freestanding (010)-oriented HfO2 thin film 6 cation layers thick, cut from the ferroelectric orthorhombic Pca2_1 phase, polar axis c, 2×1 cell, bare, doped with 1 Ti for Hf per 53 Å² cell, dopants in the second cation layer at the face with the higher vacuum level before doping
functional: r2SCAN on r2SCAN+rVV10 geometries
remark: the same calculation in r2SCAN+rVV10 missed its lab check
segregation energy relative to the slab center (negative = favorable): -0.433 eV per Ti

gaseous SnCpMe3, name: (cyclopentadienyl)trimethyltin
functional: G0W0@ωB97X-D3(BJ)//ωB97X-D3(BJ)
remark: not checked against measurements
IE of occupied level 8, numbered from the top with degenerate levels merged: 14.2 eV
IE of occupied level 9, numbered from the top with degenerate levels merged: 15.2 eV
IE of occupied level 10, numbered from the top with degenerate levels merged: 17.0 eV
IE of occupied level 11, numbered from the top with degenerate levels merged: 17.6 eV
IE of occupied level 12, numbered from the top with degenerate levels merged: 21.8 eV
IE of occupied level 13, numbered from the top with degenerate levels merged: 21.9 eV

TiSi2 [Fddd], interstitial Os
functional: r2SCAN meta-GGA
remark: not checked against measurements
solution energy of Os relative to bulk Os: 2.71 eV

aqueous [Zn(CH2N5)2(OH)(H2O)]⁻ ion, distorted tetrahedral, singlet, ligand bound by 2 ring N; ligand, in any protonation state: 5-aminotetrazolate
functional: B3LYP-D4/C-PCM with no outer waters
shortest bond length from Zn to the ligand's ring N: 2.002 Å
longest bond length from Zn to the ligand's ring N: 2.012 Å
Zn–OH bond length: 1.899 Å
zinc–water bond length: 2.162 Å

gaseous CoCp(SMe2)⁺, quartet, cation of: (cyclopentadienyl)(dimethyl sulfide)cobalt
functional: ωB97X-D3(BJ)
Hirshfeld charge of the cobalt atom: 0.38 e
Hirshfeld fragment charge of Cp: 0.17 e
total Hirshfeld charge on the Me₂S ligand: 0.45 e
Hirshfeld spin population ρ_spin(Co): 2.56
total Hirshfeld spin population of the C5H5 fragment: 0.38
Hirshfeld spin population on the dimethyl sulfide ligand: 0.06

beta-silicon nitride, nearest-neighbor C_Si–Hf_Si pair, charge -3, spin 1/2, about C1 symmetry, nucleus: N with 1 C at 1.42 Å and 2 Si at 1.70 to 1.72 Å, 1.42 Å from the atom with the most spin
functional: HSE06 hybrid DFT
isotropic hyperfine parameter A_iso of ¹⁴N: 4.78 MHz
dipolar hyperfine coupling T of ¹⁴N (A∥ = A_iso + 2T): 2.29 MHz
¹⁴N quadrupole coupling constant e²qQ/h: -2.80 MHz
quadrupole asymmetry parameter: 0.55
Voronoi atomic spin population ρ: 0.049 electrons
atomic s spin population ρs (PAW sphere): 0.002 electrons

the gas-phase protolysis MoCl5 + PH3 → Mo(PH2)Cl4 + HCl
functional: ωB97M-V//ωB97X-D3(BJ)
ratio of the Eckart tunneling-corrected to the uncorrected rate constant for the highest TS at 100 °C: 1.8
ratio of the Eckart tunneling-corrected to the uncorrected rate constant for the highest TS at 200 °C: 1.4
ratio of the Eckart tunneling-corrected to the uncorrected rate constant for the highest TS at 300 °C: 1.3
ratio of the Eckart tunneling-corrected to the uncorrected rate constant for the highest TS at 400 °C: 1.2

Ge (germanium), nearest-neighbor V_Ge–O_i pair, spin magnetic moments of 1 and 0 μB in charge states -1 and -2, respectively
functional: HISS
remark: from an extrapolated curve; such barriers missed their lab check, and real ones can be far lower
ΔEb for hole capture, q = -2 (classical, from potential energy curves along the configuration coordinate): 0.75 eV

unmodified copper (100), ordered monolayer of the phosphonic acid C11H26NO3P (R-PO(OH)2 → RPO3H* + ½ H2, R = 11-aminoundecyl), packing density 4.51 molecules/nm², 2 per supercell
functional: r2SCAN+rVV10 on rev-vdW-DF2 geometries
remark: not checked against measurements
reaction energy per molecule relative to the uncoated surface and gas-phase molecules (negative = favorable): -3.04 eV
work function of the bare surface: 4.65 eV

a free-standing (0001) film of 6 cation layers cut from wurtzite (P63mc) AlN, 2×2 cell, with 2 × (NH2⁻ added on the positive face and H⁺ added on the negative face) per 33 Å² cell
functional: LDA on r2SCAN+rVV10 geometries
remark: not checked against measurements; unsure, as the film's gap is nearly or fully closed in r2SCAN+rVV10; includes the effect of the field from its faces' net charge; the bare film is only metastable
reaction energy ΔE per +/− charge pair deposited on the surfaces of the adsorbate-free slab, with NH3 as reactant (negative if downhill): -5.221 eV

SiH3SiHSiH2* fragmentation step giving SiH3SiH* + SiH2* on a CoSi2(110) slab with an Co/Si mixed termination
functional: harmonic transition-state theory on rev-vdW-DF2
remark: this method missed its lab check on barriers; the saddle has no imaginary mode on a rigid slab; the barrier may be too low, as DFT didn't follow the whole path
log10(kf/s⁻¹) at 200 °C: 10.4
log10(kf/s⁻¹) at 300 °C: 10.9
log10(kf/s⁻¹) at 400 °C: 11.2
log10 of the reverse reaction rate per site in s⁻¹ at unit coverages and 300 °C: 5.5

SiHCl2 adsorbed on Si-terminated IrSi(011) (axes b < a < c) precovered with 19.1 Ir per nm², 1.57 nm² cell
functional: RPBE//rev-vdW-DF2
remark: the same calculation in rev-vdW-DF2 missed its lab check on clean surfaces; an adsorbed state may be short-lived
ΔEf (vs. HCl(g), SiH4(g), H2(g)): -2.50 eV

reaction Rh(CH2CHCH2)(CO)2* + H* → Rh(CO)2* + CH3CHCH2* on Si-terminated MnP-type RhSi(011) (axes b < a < c) precovered with 12.6 H per nm², in-plane cell area 1.58 nm²
functional: harmonic transition-state theory on r2SCAN+rVV10//rev-vdW-DF2
remark: the same calculation in rev-vdW-DF2 missed its lab check on clean surfaces' barriers; the layer rearranges into a higher form than its reference, and a lower one may exist; the barrier may be too low, as DFT didn't follow the whole path; DFT didn't follow the whole path; may be too fast, as any rise to the separated fragments isn't counted
log₁₀(k1/s⁻¹), forward step, per site with θ = 1 for each adsorbed reactant, T = 200 °C: 1.6
log₁₀(k1/s⁻¹), forward step, per site with θ = 1 for each adsorbed reactant, T = 300 °C: 3.7
log₁₀(k1/s⁻¹), forward step, per site with θ = 1 for each adsorbed reactant, T = 400 °C: 5.2

Br-modified Al(111) (4.8 Br nm⁻² added to the bare surface), recoil ejection of Br from the surface, outermost Br atom with 1 Br-Al bond to the surface, recoil along the outward surface normal, 0.83 nm² cell, 0 K
functional: RPBE on r2SCAN geometries
remark: the same calculation in r2SCAN missed its lab check on differences between elements' cohesive energies
single-point removal energy of neutral Br with no geometry optimization: 3.51 eV

gas-phase reaction Ta(NH2)3Br2 + NH3 → Ta(NH2)4Br + HBr
functional: ωB97X-D3(BJ)
interatomic distance R(Ta-N) of the newly created bond in the first product: 1.96 Å
first-product Mayer bond order for the newly created Ta–N bond: 1.30
charge on Ta in the first product from Hirshfeld population analysis: 0.71 e
length of the newly formed H–Br bond in the second product: 1.42 Å
BO_Mayer(H–Br) of the new bond in product 2: 0.99

cubic BAs (boron arsenide) [#216], strained along the (111) plane normal, no lateral cell relaxation
functional: RPBE
true stress σ at a tensile strain of 15%: 24.4 GPa
true stress σ at a tensile strain of 16.5%: 23.8 GPa
true stress σ at a tensile strain of 18%: 21.7 GPa